| formula | symmetry | theory | result |
|---|---|---|---|
| MgNi5P | P4/mmm, #123 | r²SCAN | nickel 3d density of states at the Fermi energy per eV per nickel atom 0.73; phosphorus 3p density of states at the Fermi energy per eV per phosphorus atom 0.14 |
| Nb2PdS5 | C2/m, #12 | r²SCAN | palladium 4d density of states at the Fermi energy per eV per palladium atom 0.13; niobium 4d density of states at the Fermi energy per eV per niobium atom 0.58; sulfur 3p density of states at the Fermi energy per eV per sulfur atom 0.13 |